First-principles data

Formula	Space group	System	Theory	Remark	Result
Ge₅Te₆	#163	temperature: 300	DFT-HSE06	-	relative weight of the four-phonon channel in the scattering of phonons that carry heat, from HSE06-based Boltzmann transport at room temperature 14.2 %; Λ at κ_cum/κL = 0.5 (HSE06 phonon BTE, 300 K) 6.9 nm
Tb₂C₂Te	#15	-	DFT-HSE06	4f levels left out	computed energy band gap 0.00 eV
YPdZn	#189	-	DFT-r2SCAN	-	magnetic moment 0.00 μB per atom
Ba₄As₃	#220	-	r2SCAN+rVV10	-	current spin polarisation (positive for majority spin) -1 %; RMS Fermi velocity vF,rms 1.47 10⁵ m/s; ħω_p (minimum over directions) 1.41 eV; electron mean free path–resistivity product λρ_0 42.9 10⁻¹⁶ Ω m²; ρ0λ along the optimal transport axis 42.9 10⁻¹⁶ Ω m²; product of bulk resistivity and mean free path along the least favourable axis 42.9 10⁻¹⁶ Ω m²